First-principles data

[HSE06 on r2SCAN+rVV10 geometries] layered hexagonal (held flat) GaN with Gd on 8.33% of the cation sites, clamped to the wurtzite phase's (0001) plane at +2% biaxial strain, one quasi-random Ga44Gd4N48 cell (remark: not checked against measurements; 4f levels left out): valence-band maximum (VBM) position vs. that of the WZ film, with energies lined up at the anions = 0.40 eV, conduction band minimum relative to that of the wurtzite film, aligned at the anions = 0.24 eV